First-principles data

* Sr3Fe2O5Cl2 (I4/mmm): r2SCAN+U+rVV10 theoretical density 4.75 g cm⁻³, energy relative to competing phases -21 meV per atom
* Be$_{5}$CP$_{2}$ (I$\bar{4}$m2): diffusion Monte Carlo on cohesion (with LDA's fixed nodes) E$_{coh}$ (DMC) 4.06 eV per atom
* CoMn$_{2}$TeO$_{6}$ (R3): r2SCAN+U theoretical density 5.69 g cm⁻³, energy relative to competing phases 23 meV per atom
* La$_{3}$ScSb$_{2}$As$_{3}$ (P6$_{3}$/mcm): r²SCAN net spin moment 0.00 μB per atom
* InOCl (P2$_{1}$3): HSEsol heat of formation -1.38 eV per atom
* (SBrF2)(AsF6) (P1): r2SCAN+D4 atomic volume 15.7 Å^3/atom
* MnFe$_{2}$P$_{2}$ (I4/mmm): GGA-PBE heat of formation -0.41 eV per atom
* Fe$_{2}$O$_{2}$(SO$_{4}$) (R3m): r2SCAN+U net spin moment 0.00 μB per atom
* LaO(OH) (P6$_{3}$mc): r2SCAN+D4 heat of formation -2.70 eV per atom
* BaPtSn$_{2}$Sb (I4mm): r²SCAN heat of formation -0.76 eV per atom
* BOF (Pmn2$_{1}$): HSE06+D3 atomic volume 9.1 Å^3/atom
* ScRe$_{3}$OsSi$_{2}$ (P2/m): r²SCAN net spin moment 0.00 μB per atom
* Ra$_{2}$LaReO$_{6}$ (Fm$\bar{3}$m): HSE theoretical minimum direct band gap 1.20 eV, theoretical density 8.92 g cm⁻³, energy relative to competing phases -11 meV per atom
* Mg₄CdPbBi₂ (R3m, rhombohedral): r²SCAN net spin moment 0.00 μB per atom
* Cs$_{3}$NiO$_{2}$(CO$_{3}$) (P$\bar{1}$): r2SCAN+U heat of formation -1.64 eV per atom
* Fr2NaLaCl6 (P-3m1): r2SCAN0 atomic volume 34.9 Å^3/atom
* Be$_{2}$(BO$_{3}$)Br (P3): HSE theoretical minimum direct band gap 5.65 eV
* Ca$_{3}$Fe$_{2}$O$_{5}$Br$_{2}$ (Cmmm): r2SCAN+rVV10 net spin moment 0.00 μB per atom
* La$_{5}$Te$_{4}$Br$_{2}$ (R$\bar{3}$m): vdW-DF3-opt2 heat of formation -1.66 eV per atom
* TlGaCr$_{2}$O$_{8}$ (C2/m): r²SCAN heat of formation -1.78 eV per atom
* KMo2OF5 (I222): r²SCAN heat of formation -2.47 eV per atom
* La6Sn3I2Cl4 (P-3m1): r2SCAN+rVV10 net spin moment 0.00 μB per atom
* Tl$_{3}$GaF$_{6}$ (C2/c): GGA-PBE atomic volume 19.1 Å^3/atom
* V$_{5}$IrBeSi (Pmm2), ISPIN = 1: r²SCAN heat of formation -0.48 eV per atom
* Ti$_{2}$FeAu$_{2}$ (I4/mmm): r²SCAN largest local moment 2.24 μB, saturation magnetization 0.09 T, abs((N_↑ − N_↓)/(N_↑ + N_↓)) at E$_{F}$ 13 %, energy gain of the FM state over the most stable alternative spin configuration 9 meV per magnetic atom
* NaRh$_{2}$AsO$_{6}$ (C2/m), compare: mixture: BEEF-vdW BEEF-vdW formation energy -1.087 eV per atom, Bayesian error estimate for the energy of formation (BEEF-vdW) 0.180 eV per atom, uncertainty in the energy above the competing-phase mixture 41 meV per atom, share of ensemble functionals that energetically favor it over the mixture of competing phases 76 %
* Ba$_{3}$ThSe$_{7}$ (Imm2): r²SCAN theoretical bandgap energy 1.27 eV
* θ-Ni$_{2}$Si (P6$_{3}$/mmc): r²SCAN K$_{0}$ 228 GPa [experiment: Ni2Si (orthorhombic Pbnm, Pnma): bulk modulus = 147 GPa (x-ray diffraction)]
* Tl$_{2}$RhF$_{6}$ (I4/mmm): r²SCAN largest local moment 0.56 μB, saturation magnetization 0.00 T, energy gain of the FM state over the most stable alternative spin configuration -2 meV per magnetic atom
* NaHSe (P2$_{1}$/m): r²SCAN theoretical density 2.95 g cm⁻³, energy relative to competing phases -43 meV per atom, energy of cohesion 2.69 eV per atom
* Zr2ZnGa7 (Pmmm): GGA-PBE K$_{0}$ 86 GPa
* MnCoRhP (P4/nmm): r²SCAN largest local moment 3.60 μB, saturation magnetization 1.43 T, abs((N_↑ − N_↓)/(N_↑ + N_↓)) at E$_{F}$ 96 %, energy gain of the FM state over the most stable alternative spin configuration 77 meV per magnetic atom